First-principles data

formula & space group & functional & hole effective mass in the ab plane [m₀] & c-axis hole mass mh,c [m₀] \\
\hline
CrVO₃ & R3c & r²SCAN+U & 6.2 & 7.9 \\